DFT results

With r²SCAN's bands fitted to HSE06's (with spin-orbit coupling), we obtain for Cu2MgSiTe4 in I-42m, No. 121 a band gap used in the calculation (HSE06 with spin-orbit coupling) of 1.37 eV.

Calculations on AgBi2Se3Cl in P21/m with r²SCAN's bands fitted to HSE06's (with spin-orbit coupling) yield a band gap used in the calculation (HSE06 with spin-orbit coupling) of 0.81 eV.

Calculations on gahnite (zinc aluminate) with r²SCAN's bands fitted to HSE06's (with spin-orbit coupling) yield a band gap used in the calculation (HSE06 with spin-orbit coupling) of 5.98 eV.

Calculations on B2N4Sr3 in Pm-3m, No. 221 with r²SCAN's bands fitted to HSE06's (with spin-orbit coupling) yield a band gap used in the calculation (HSE06 with spin-orbit coupling) of 3.06 eV.

Calculations on AgGaTe2 in I-42d with r²SCAN's bands fitted to HSE06's (with spin-orbit coupling) yield a band gap used in the calculation (HSE06 with spin-orbit coupling) of 1.06 eV.

With r²SCAN's bands fitted to HSE06's (with spin-orbit coupling), we obtain for Bi3SbSe6 in P21/m a band gap used in the calculation (HSE06 with spin-orbit coupling) of 0.86 eV.

With r²SCAN's bands fitted to HSE06's (with spin-orbit coupling), we obtain for Ag2AlInO4 in P-3m1, No. 164 a band gap used in the calculation (HSE06 with spin-orbit coupling) of 2.03 eV.

With r²SCAN's bands fitted to HSE06's (with spin-orbit coupling), we obtain for chalcopyrite copper gallium sulfide (temperature: 600, bands: hse06, carriers: electrons, doping: 19) a band gap used in the calculation (HSE06 with spin-orbit coupling) of 2.20 eV.

With r²SCAN's bands fitted to HSE06's (with spin-orbit coupling), we obtain for PbSb2Te4 in R-3m, No. 166 a band gap used in the calculation (HSE06 with spin-orbit coupling) of 0.16 eV.

With r²SCAN's bands fitted to HSE06's (with spin-orbit coupling), we obtain for AlCdSbSe in R3m, No. 160 a band gap used in the calculation (HSE06 with spin-orbit coupling) of 1.14 eV.

Calculations on S2SeY2 in Immm, No. 71 with r²SCAN's bands fitted to HSE06's (with spin-orbit coupling) yield a band gap used in the calculation (HSE06 with spin-orbit coupling) of 2.57 eV.

Calculations on AgInSeTe in Cc, No. 9 with r²SCAN's bands fitted to HSE06's (with spin-orbit coupling) yield a band gap used in the calculation (HSE06 with spin-orbit coupling) of 0.81 eV.

With r²SCAN's bands fitted to HSE06's (with spin-orbit coupling), we obtain for germanium diselenide (GeSe2) in Fdd2, No. 43 a band gap used in the calculation (HSE06 with spin-orbit coupling) of 2.42 eV.

Calculations on Cu2O2Pb in C2/c, No. 15 with r²SCAN's bands fitted to HSE06's (with spin-orbit coupling) yield a band gap used in the calculation (HSE06 with spin-orbit coupling) of 1.72 eV.

With r²SCAN's bands fitted to HSE06's (with spin-orbit coupling), we obtain for cubic BAs in F-43m a band gap used in the calculation (HSE06 with spin-orbit coupling) of 1.76 eV.

Calculations on AgCdCuS4Si in I-4, No. 82 with r²SCAN's bands fitted to HSE06's (with spin-orbit coupling) yield a band gap used in the calculation (HSE06 with spin-orbit coupling) of 2.11 eV.